Compound, Space group, Case, Functional, Remark, Formation energy per atom [eV/atom]
Rh₂ZnGe, "P4/mmm, no. 123", -, LDA, doubtful: it includes the strain energy of another functional's geometry, -0.48
Sc₄Au₃In, "R-3m, no. 166", -, r2SCAN+SOC, doubtful: it includes the strain energy of another functional's geometry, -0.82
NiSe₆F₂, "C2/m, no. 12", -, r2SCAN+rVV10, doubtful: it includes the strain energy of another functional's geometry, -0.56
ordered In₀.₅Ga₀.₅As, "Cmmm, no. 65", -, LDA, -, -0.17
TiCu₂Al, "Fm-3m, no. 225", -, LDA, doubtful: it includes the strain energy of another functional's geometry, -0.33
NbVAu10, C2/m, -, HSE, not the ground state, -0.04
W2Mo3S5Se5, Cm, "sheet, 1 layer", vdW-DF2, doubtful: it includes the strain energy of another functional's geometry, -0.58
Ti₂Co₂Cu, "P4/mbm, no. 127", -, r2SCAN+rVV10, -, -0.15
SiTe, P-3m1, -, PET-MAD-S 1.6 (machine-learned potential), doubtful: it includes the strain energy of another functional's geometry, 0.04
SiGe₄C₃, "I-42m, no. 121", -, GGA-PBEsol, -, 0.50
LaRh₄Sn₆, "I-42m, no. 121", -, r²SCAN, -, -0.63
YSeO₃F, "P2₁/c, no. 14", -, vdW-DF-cx, doubtful: it includes the strain energy of another functional's geometry, -2.51
CoRh₃Pt₂Al₈, "Cm, no. 8", -, r²SCAN, -, -0.90
Mg₂Pd₃Zn₄, "C2/m, no. 12", -, optB88-vdW, doubtful: it includes the strain energy of another functional's geometry, -0.48
Nb₆Ta₃Mo₂Ti, "Immm, no. 71", -, GGA-PBEsol, -, -0.03
WOBr₂I₂, "C2/m, no. 12", -, HSE, doubtful: it includes the strain energy of another functional's geometry, -0.77
IrPtCo₆Ni₂, "Pm, no. 6", -, GAM, -, 0.05
Ti₃Cu₂, "I4/mmm, no. 139", -, LDA, doubtful: it includes the strain energy of another functional's geometry, -0.08
HfTi₂Cu₃Ga₃, "Amm2, no. 38", -, OFR2, doubtful: it includes the strain energy of another functional's geometry, -0.34
Sr2AlGeAs, P21/m, -, AM05, doubtful: it includes the strain energy of another functional's geometry, -0.64
Hf₄Zr₈Ag₃Au, "I4/mmm, no. 139", -, r²SCAN, -, -0.15
TiMoReS₆, "Cm, no. 8", "two-dimensional crystal, 1L", PET-MAD-S 1.6 (machine-learned potential), doubtful: it includes the strain energy of another functional's geometry, -0.98
Mg₂AgAuO₄, "Cmmm, no. 65", -, revTPSS, doubtful: it includes the strain energy of another functional's geometry, -1.33
MgYCu₂, "Fm-3m, no. 225", -, GGA-PBEsol, -, -0.18